Computed values

crystal; symmetry; case; functional; remark; result
In4Ga2AlAs7; C2; -0.8% biaxial strain in the (001) plane; HSE06 hybrid DFT; -; calculated band gap E_g 1.0 eV
MoMnCrO6; P312; -; SCAN+rVV10; not the ground state; magnetic moment 0.8 μB/atom